{"formula": "Hg3Sb", "sg": "Pmmm, no. 47", "xc": "r2SCAN meta-GGA", "DOS near E_F (about ±0.2 eV) [states/eV per atom]": 0.406, "⟨v_F⟩ [10⁵ m/s]": 8.924}
{"formula": "Hf3Nb3C4", "sg": "P3m1, no. 156", "case": "at p = 7.5 GPa", "xc": "r2SCAN meta-GGA", "DOS near E_F (about ±0.2 eV) [states/eV per atom]": 0.426}
{"formula": "Sn2BiNbO6", "sg": "P4/mmm", "xc": "DFT (PBEsol)", "DOS near E_F (about ±0.2 eV) [states/eV per atom]": 0.252}
{"formula": "WMoPt2", "sg": "Pm", "xc": "DFT (PBE)", "DOS near E_F (about ±0.2 eV) [states/eV per atom]": 0.762}
{"formula": "Pt2ZnCoO4", "sg": "P2/m", "xc": "r2SCAN meta-GGA", "remark": "doubtful: the average over energy may be far from the value at the Fermi level itself, and can even change the other way", "DOS near E_F (about ±0.2 eV) [states/eV per atom]": 0.535}
{"formula": "NbMo3", "sg": "Cmmm", "xc": "DFT (PBE)", "DOS near E_F (about ±0.2 eV) [states/eV per atom]": 0.505, "⟨v_F⟩ [10⁵ m/s]": 7.024}
{"formula": "LuNbSi2", "sg": "Pmc2_1, no. 26", "case": "with the lattice vectors of ScNbSi2", "xc": "revPBE", "DOS near E_F (about ±0.2 eV) [states/eV per atom]": 0.238}
{"formula": "ordered Sn0.75Ge0.25", "sg": "C2/m, no. 12", "xc": "r2SCAN meta-GGA", "DOS near E_F (about ±0.2 eV) [states/eV per atom]": 0.412}
{"formula": "WC-type NbN", "sg": "P-6m2", "case": "-0.8% biaxial strain in the (10-10) plane", "xc": "DFT-LDA", "DOS near E_F (about ±0.2 eV) [states/eV per atom]": 0.124}
{"formula": "rock-salt molybdenum mononitride", "xc": "PBE+SOC", "DOS near E_F (about ±0.2 eV) [states/eV per atom]": 0.842}
{"formula": "Ti2Al3", "sg": "R-3m, no. 166", "xc": "LAK", "DOS near E_F (about ±0.2 eV) [states/eV per atom]": 0.922}
{"formula": "NbMoSe4", "sg": "P-6m2, no. 187", "xc": "r2SCAN+rVV10", "DOS near E_F (about ±0.2 eV) [states/eV per atom]": 0.446}
{"formula": "Au2TiMoO6", "sg": "P4/mmm", "xc": "DFT (PBE)", "remark": "doubtful", "DOS near E_F (about ±0.2 eV) [states/eV per atom]": 0.220}
{"formula": "AlBAsSb", "sg": "R3m, no. 160", "xc": "DFT-LDA", "DOS near E_F (about ±0.2 eV) [states/eV per atom]": 0.314}
{"formula": "TiTa2Nb2N5", "sg": "C2/m, no. 12", "case": "biaxially strained by +2% in the (010) plane", "xc": "DFT (PBEsol)", "DOS near E_F (about ±0.2 eV) [states/eV per atom]": 0.361, "strain-induced change in total energy [meV/atom]": 17.43, "mean in-plane normal stress in the tension-positive convention [GPa]": 12.76}
{"formula": "RePt9", "sg": "P-6m2, no. 187", "case": "at p = 12 GPa", "xc": "DFT (PBE)", "DOS near E_F (about ±0.2 eV) [states/eV per atom]": 1.397}